trigonal Ru₃MoN₂ [P3m1]
functional: HSE
remark: without LO-TO splitting
highest-frequency Γ mode without LO–TO splitting: 520 1/cm

hexagonal TiS₂ [P6₃/mmc]
functional: rev-vdW-DF2
density of states within about 0.2 eV of the Fermi energy: 0.376 states/eV per atom

orthorhombic Sn₂Si₄C₅Ge [Pmm2], 15 GPa
functional: PET-OMat-S (machine-learned potential)
atomic volume: 12.5 Å³/atom

trigonal RuRh₄Ni₅ [P3m1], +0.75% equibiaxial strain in (0001)
functional: r²SCAN
calculated VBM–CBM gap: 0.00 eV

tetragonal NiBiNO [P4/nmm], 6 GPa
functional: PET-OMat-S (machine-learned potential)
remark: doubtful: it relaxed to a cell whose proportions differ from the given one's by over 8%
atomic volume: 13.7 Å³/atom

orthorhombic Ga₅NP₄ [Imm2]
functional: LDA
remark: doubtful: the gap is so narrow that the bands may be inverted
effective mass of electrons: 0.08 m₀

trigonal La₉Ru₂Sn₃ [P-3m1]
functional: r²SCAN
heat of formation: -0.56 eV atom⁻¹

rhombohedral SnNS₃ [R-3]
functional: r2SCAN+rVV10
atomic volume: 20.0 Å³/atom

trigonal Mg₂Cu [P-3m1]
functional: GGA-PBEsol
density of states within about 0.2 eV of the Fermi energy: 0.349 states/eV per atom

monoclinic Fe₂Pt₂CoNi₂ [C2/m]
functional: PET-OMat-S (machine-learned potential)
bulk modulus B: 159 GPa

rhombohedral In₂BiSe [R-3m], fixed In₂BiTe cell
functional: HSEsol
calculated VBM–CBM gap: 0.00 eV

orthorhombic Nb₃Ru₅Cu₄ [Pmmm]
functional: GGA-PBEsol
density of states within about 0.4 eV of the Fermi energy: 0.657 states/eV per atom
Hill shear modulus: 101.7 GPa
Young's modulus (Voigt–Reuss–Hill average): 267.6 GPa
isotropic Poisson ratio (VRH): 0.316
polycrystalline longitudinal elastic wave velocity vl: 5.991 km s⁻¹
isotropic aggregate VS: 3.107 km s⁻¹